amorphous GaZnO_x (Ga/Zn = 1/2), O atom (bonded to 2 Ga and 1 Zn; 3.48 Å from the defect) at interstitial H (charge +1; as a hydroxyl; nearest metals Zn at 2.4 Å, Zn at 2.5 Å, Zn at 2.6 Å, Zn at 3.2 Å and Zn at 3.2 Å) by r2SCAN meta-GGA (remark: not checked against measurements; a learned potential made the glass; without the cell's charged background, about 0.2 eV higher per unit of positive charge; with the core hole its sign may differ) -> ΔEB(O 1s, initial state) with respect to the pristine-film O average -0.02 eV, O 1s binding energy shift in the initial-state approximation, relative to the same atom without the defect -0.02 eV